double perovskite Ca2NiO6W; Boltzmann equation in r2SCAN+U; off-diagonal share of the phonon thermal conductivity at room temperature in an r2SCAN+U BTE calculation: 9.36 %; average frequency-normalised phonon broadening at room temperature from r2SCAN+U Boltzmann transport calculations: 2.10 %